Q: What does ωB97X-D3(BJ) give for the gas-phase ligand-exchange reaction NbH2F3 + AlH3 → NbH3F2 + AlH2F?
A: The d(Nb–H) of the new bond in the first product is 1.71 angstrom, the Mayer bond order between the newly bonded Nb and H atoms in the first product is 0.95, the Hirshfeld charge q(Nb) in the first product is 0.81 e, the length of the new aluminum–fluorine bond in the second reaction product is 1.66 angstrom, the Al-F Mayer BO (bond formed, product 2) is 1.08 and the Hirshfeld charge at the Al center of the second product is 0.61 e.

Q: What does HSE give for wurtzite GaN with 25% Be and 25% Zr on the cation sublattice (relaxed lattice parameters and positions (zero stress), one Ga24Be12Zr12N48 SQS, no configurational averaging) (remark: not checked against measurements)?
A: The a-axis lattice constant is 3.239 angstrom and the c lattice parameter is 4.998 angstrom.

Task: estimate the rev-vdW-DF2//r2SCAN+rVV10 result for the reaction N-H* + SiMe2(OMe)2 → N-SiMe2(OMe)* + MeOH (first ligand exchange) on β-Si3N4(0001) with 6.0 NH2 and 6.0 NH per nm² (1.50 nm² cell) (remark: not checked against measurements).
Answer: energy of adsorption of the unreacted species (exothermic taken as negative) -0.53 eV, net energy change from isolated reactants to isolated products 0.12 eV, net energy change for adsorption plus surface reaction, starting from separated reactants and excluding product desorption -0.29 eV and volatile by-product desorption energy 0.41 eV

Q: What does RPBE on rescaled r2SCAN geometries give for cleavage fracture on a (100) plane decorated with Mn_Cu substitutional defects in cubic Cu (copper) (space group Fm-3m, #225) (Mn coverage 3.92 atoms nm⁻² or 1 per 4 primitive 1×1 cells, no net cell charge, cleavage through a 1.79 Å interlayer gap) (remark: the same calculation in r2SCAN missed its lab check)?
A: The E_seg per Mn atom (bulk → relaxed cleavage surface, negative values weaken cohesion) is 0.10 eV and the change in relaxed work of separation ΔW_sep/W_sep,0 relative to the pure crystal is 2.5 %.

Q: What does HSE06 ΔSCF on r2SCAN+rVV10 geometries give for a C atom (in C3H9O4Si; bonded to 2 H, O and C) of the adsorbed product of the step O-SiHMe(OEt)* + O3 → O-SiH(OEt)(OOOMe)* (earlier: SiHMe(OEt)2 binds at O-H and loses OEt as EtOH) on (101) surface of α-cristobalite SiO2 with a single-silanol density of 4.9 nm⁻² (surface concentration Γ = 0.61 nm⁻²) (remark: not checked against measurements; the product may have lower forms)?
A: The core-level C 1s binding-energy shift (relative to C bonded to 2 H, O and C in gaseous SiHMe(OEt)2) is 0.19 eV.

Q: What does r2SCAN on r2SCAN+rVV10 geometries give for a surface Si atom (bonded to F and Si, and to O and Ru of the adsorbate; 0.8 Å below the adsorbate-free surface's top heavy atom) beside reacted RuO4 (split into O2Ru (on Si) and 2 × O (on Si)) on 2×1-reconstructed Si(100) slab with both atoms of every dimer singly F-terminated (surface concentration Γ = 0.85 nm⁻²) (remark: other products may be lower)?
A: The atoms-in-molecules (AIM) charge on Si in the ground state is 2.01 e and the Q_Bader of Si (final state, incl. core-hole charge) is 1.37 e.

Q: What does binary-encounter-Bethe (BEB) theory on G0W0 levels//ωB97X-D3(BJ) give for gaseous CoCp(CNMe) (name: (cyclopentadienyl)(methyl isocyanide)cobalt) (remark: not checked against measurements)?
A: The maximum total electron-impact ionization cross section is 24.2 Å² and the electron ionization (EI) cross-section peak energy is 80 eV.

Q: What does r2SCAN with half a core hole give for an O atom (neighbours Zn at 2.02 Å (which has 4 O), Zn at 2.03 Å (4 O), In at 2.20 Å (5 O), In at 2.24 Å (6 O)) in amorphous InZnO_x (In/Zn = 1/3) (undefected host, quenched structure no. 6, broadening width 1 eV, energies corrected to reproduce the experimental peak in ZnO) (remark: not checked against measurements; a learned potential made the glass)?
A: The O K-edge XAS peak cross-section (1st of 4 peaks) is 0.94 Mb, the O K-edge absorption cross section at the 2nd of 4 peaks is 0.96 Mb, the O K-edge NEXAFS cross section at the 3rd of 4 maxima is 0.83 Mb and the σ_peak (O K-edge, peak 4 of 4) is 0.49 Mb.

Task: estimate the optB88-vdW//rev-vdW-DF2 result for the surface reaction Ni(CO)4(ad) → Ni(CO)3(ad) + CO(ad) on Si-terminated NiSi2(111) after deposition of 15.6 Si atoms/nm² (supercell area of 1.15 nm²) (remark: the same calculation in rev-vdW-DF2 missed its lab check on clean surfaces' barriers; it binds differently on the clean surface).
Answer: change in transition-state energy from the clean surface, with both energies relative to the gas 0.22 eV

Task: estimate the PBEsol ΔSCF on r2SCAN+rVV10 geometries result for an O atom (in C9H21O3Ti; bonded to C and Ti; accepting an H bond from O; one of 3 alike) of the adsorbed product of the step O-H* + Ti(OiPr)4 → O-Ti(OiPr)3* + iPrOH on hydroxylated wurtzite ZnO(10-10) with 3.0 terminal OH, 3.0 bridging OH and 3.0 H2O per nm² (surface concentration Γ = 0.75 nm⁻²) (remark: its lab check passed, but had no case like this; the product may have lower forms).
Answer: binding energy E_b of the oxygen 1s level with respect to the vacuum level of the surface without adsorbates (calibrated to one measured line) 535.84 eV and oxygen 1s core-electron binding energy shift (ΔCEBE) from the same level in the substrate 0.79 eV

Task: estimate the r2SCAN+rVV10 on r2SCAN geometries result for one Ba interstitial in porous carbon-doped oxide (SiCOH) with a methyl-to-Si ratio of 2/3 (q = +1 e, Fermi level in mid-gap, arithmetic mean over the global-minimum sites of the cells) (remark: not checked against measurements; the glass is a bond-switching model).
Answer: dissolution energy relative to bulk Ba -0.94 eV and solution energy relative to an isolated Ba atom -3.14 eV

Task: estimate the r2SCAN molecular dynamics result for one impact of a neutral 50 eV Ar atom on clean Ge(100) (p(2×2), buckled dimers) (normal impact on a slab at 0 K, aimed 0.1 Å away from the topmost Ge, with a top Ge atom 0.10 Å off the incident axis and another Ge, 1.6 Å deep, 1.87 Å off it, signed depth from the topmost host atom, negative outward) (remark: one trajectory, not a mean).
Answer: kinetic energy of the projectile at t = 0.8 fs 50.00 eV, kinetic energy of the projectile at t = 5 fs 49.87 eV, kinetic energy of the projectile at t = 9.2 fs 49.06 eV, kinetic energy of the projectile at t = 13.5 fs 45.42 eV, kinetic energy of the projectile at t = 18.2 fs 21.44 eV and kinetic energy of the projectile at t = 20.3 fs 3.73 eV

Task: estimate the HISS result for Ta on Al's site in wurtzite AlN (space group P63mc) (net spin 1 μB at charge +1 and 2 μB at charge 0).
Answer: mass-weighted lattice relaxation ΔQ between the +1 and 0 charge states 1.92 amu^½ Å and maximum atomic displacement between charge states +1 and 0 0.12 angstrom

Task: estimate the r²SCAN result for a regular Zr-O bond near the interface of monoclinic ZrO2(001) on amorphous SiO2 (0.3 Å into the monoclinic ZrO2 from interface 1, total charge 0, reaction: Zr-O + H2 → Zr-H + H-O) (remark: one path at one site in one model; not checked against measurements).
Answer: E_a,fwd 1.67 eV, activation energy of the reverse reaction 0.52 eV and ΔE = E_final − E_initial 1.14 eV

Q: What does rev-vdW-DF2 give for AlH3(N(CH3)3) adsorbed on Al/Sc-terminated Al3Sc(111) precovered with 2.5 (MeCp) per nm² (supercell area of 2.03 nm²) (remark: this method missed its lab check on clean surfaces; the surface itself rearranges; the layer rearranges into a higher form than its reference, and a lower one may exist; it may split as it lands; may include a further rebuilding of the surface)?
A: The ΔE_ads (negative for stable adsorption) is -0.87 eV.

Q: What does rev-vdW-DF2 give for the reaction SiI3N(C(CH3)(NCH(CH3)2))(CH(CH3)2)* → SiI2N(C(CH3)(NCH(CH3)2))(CH(CH3)2)* + I* on Co/Si-terminated CoSi2(110) (remark: this method missed its lab check; a lower, chelated state may have been missed; further bonds break past the saddle)?
A: The energy barrier for the surface reaction from the adsorbed initial state is 0.31 eV.

Task: estimate the ωB97X-D3(BJ) result for the reactant complex of the gas-phase protolysis Hf(N(CH3)2)4 + (CH3)3CNH2 → Hf((CH3)3CNH)(N(CH3)2)3 + HN(CH3)2 (spin singlet).
Answer: scissile Hf–N bond distance 2.07 angstrom, bond order (Mayer) of the Hf–N bond broken on going from reactants to products 1.00, scissile H–N bond distance 1.02 angstrom, bond order (Mayer) of the H–N bond broken on going from reactants to products 0.94, distance between the Hf and N atoms that become bonded in the reaction 2.52 angstrom and Mayer bond index of the Hf-N bond that the reaction creates 0.26

Q: What does optB86b-vdW on r2SCAN geometries give for Nb diffusion via vacancies in cubic RuAl (ruthenium aluminide) (space group Pm-3m, #221) (substitutional on the Al site, paired with an Al vacancy, chemical potentials limited by the elemental phases or spontaneous vacancy formation, competing compounds neglected) (remark: the same calculation in r2SCAN missed its lab check; the vacancy wasn't relaxed in its final electronic state; diffusion in real samples may be far faster)?
A: The diffusion activation energy at the equilibrium vacancy concentration under Ru-rich conditions is 6.04 eV and the diffusion activation energy at the equilibrium vacancy concentration under Al-rich conditions is 7.29 eV.

Task: estimate the binary-encounter-Bethe (BEB) theory on G0W0 levels//ωB97X-D3(BJ) result for gaseous IrF2Cl (name: chlorodifluoroiridium) (remark: not checked against measurements).
Answer: maximum total electron-impact ionization cross section 11.3 Å² and electron ionization (EI) cross-section peak energy 87 eV

Task: estimate the HSE result for Sc on Hf's site next to a vacancy of O in HfZrO4 (space group Pc) (on the O site with 2 Hf + 2 Zr neighbours at a mean 2.19 Å, net spin 1 μB at charge 0 and 0 μB at charge -1, in a metastable form at charge 0) (remark: such energies were too low in their lab check).
Answer: vertical emission energy for radiative capture of an electron by the defect in charge state 0 0.63 eV and E_opt (vertical), electron photoionization to the conduction band from charge -1 2.47 eV

Task: estimate the DD-RSH-CAM result for an interstitial Pd atom in galena (lead sulfide) (space group Fm-3m, #225) (remark: a lower state may be missing; a further charge may be stable; this method missed its lab check).
Answer: single stable charge state of the dopant 0.00 e

Q: What does PBEsol on HSE06 geometries give for Se replacing O in monoclinic zirconia (charge -1, spin 1/2, on the O site with 3 Zr at a mean 2.09 Å, about C1 symmetry, nucleus: Zr with 7 O at 2.06 to 2.31 Å, 5.59 Å from the atom with the most spin) (remark: hardly checked against measurements for such a metal; much of the isotropic part may be the PAW potential's error; the isotropic part is numerically unsure by about 3 MHz; the orbital term is left out, and may be large; the isotropic part lacks core polarization)?
A: The ⁹¹Zr isotropic hyperfine coupling constant is -5.89 MHz.

Task: estimate the r2SCAN+rVV10 result for antipolar orthorhombic (Pbca) Hf0.5Zr0.5O2 with Ga on 12.5% of the cation sites and compensating vacancies on 3.12% of the O sites (clamped to the polar phase's (001) plane at +2% biaxial strain, in its own lowest orientation, one quasi-random Hf14Zr14Ga4O62 cell).
Answer: crystal volume per cation-sublattice site 33.56 Å3 and σ_∥ (mean in-plane stress, tensile positive) 8.2 GPa

Task: estimate the DD-RSH-CAM result for P replacing Ga in tetragonal GaAlSb2 (space group P-4m2, #115) (ordered phase of the alloy) (remark: a charge may not be stable).
Answer: highest stable charge state 2 e

Task: estimate the r2SCAN with semicore states result for an O atom (bonded to 1 In and 2 Ga at 1.86 to 2.12 Å) in amorphous InGaO_x (In/Ga = 1/5) (melt-quench model no. 7, without defects) (remark: such values missed their lab check; a learned potential made the glass).
Answer: ¹⁷O C_Q 4.56 MHz

Q: What does r2SCAN on HSE06 geometries give for a complex of N replacing O and N replacing O in monoclinic InGaZnO4 (IGZO) (space group P2/m, #10) (Ga and Zn ordered in rows, charge -1, spin 1/2, on the O site with 2 Ga and 2 Zn at a mean 2.03 Å and the O site with 2 Ga and 2 Zn at a mean 2.03 Å, about C1 symmetry, nucleus: O with 1 Ga at 1.84 Å and 2 Zn at 1.92 to 2.02 Å, 2.83 Å from the atom with the most spin)?
A: The site spin magnetisation (Voronoi-cell integration) is 0.042 electrons.

Q: What does r2SCAN on HSE06 geometries give for a complex of Hf replacing Ge and an O vacancy in hexagonal germanium dioxide (charge +1, spin 1/2, about C1 symmetry, nucleus: Hf with 5 O at 1.88 to 2.40 Å, part of the defect, 4.49 Å from the atom with the most spin) (remark: this charge is never the stable one)?
A: The site spin magnetisation (Voronoi-cell integration) is 0.000 electrons.

Task: estimate the r2SCAN with semicore states result for an In atom (bonded to 5 O at 2.05 to 2.23 Å) in amorphous In-Ga-Zn-O (In:Ga:Zn = 2:3:1) (melt-quench model no. 3, without defects) (remark: such values missed their lab check, which had only other elements; a learned potential made the glass).
Answer: C_Q(¹¹⁵In) 198 MHz

Q: What does DD-PBE0 give for Cl_O in amorphous In-Ga-Zn-O (In:Ga:Zn = 2:1:2) (first coordination shell of the O site before defect formation: Zn 1.88 Å, Ga 2.07 Å, In 2.16 Å, In 2.34 Å) (remark: a learned potential made the glass; not checked against measurements; one site in one model; includes a lasting rearrangement of the glass)?
A: The Fermi level, counted upwards from the conduction band minimum, at which the ion takes two electrons and parts into a neutral O vacancy and a distant ion (charge +1) is 0.44 eV.

Q: What does r2SCAN on r2SCAN+rVV10 geometries give for a C atom (bonded to H and 2 C, and to Mo of the surface) of intact adsorbed HfCp(NMe2)3 on adsorbate-free Mo(110) (surface concentration Γ = 0.89 nm⁻²) (remark: partly dissociated, with a bond stretched by over 18%)?
A: The atoms-in-molecules (AIM) charge on C in the ground state is -0.30 e, the Q_Bader of C (final state, incl. core-hole charge) is -1.17 e and the screening electrons gained by the adsorbate with the core hole (Bader count, which overstates charge transfer) is 0.86.

Q: What does LAK on r2SCAN geometries give for a Zn atom (bonded to 5 O; 3.23 Å from the defect) at interstitial H (charge -1; as a hydroxyl; nearest metals Ga at 2.5 Å, Ga at 2.5 Å, Ga at 2.5 Å, Zn at 2.6 Å and Ga at 3.2 Å) in amorphous GaZnO_x (Ga/Zn = 5/1) (remark: such values missed their lab check; a learned potential made the glass; metals trap two of the electrons)?
A: The ⁶⁷Zn C_Q is 22.0 MHz.

Task: estimate the DD-PBE0 on HSE06 geometries result for a complex of a Ga-on-As antisite and S replacing As in GaAs (gallium arsenide) (charge +1, spin 1, about Cs symmetry, nucleus: As with 4 Ga at 2.45 to 2.47 Å, 4.02 Å from the atom with the most spin, mean of 2 alike) (remark: the ground state is unsure).
Answer: eQV_zz/h at the ⁷⁵As nucleus 15.8 MHz and site spin magnetisation (Voronoi-cell integration) 0.065 electrons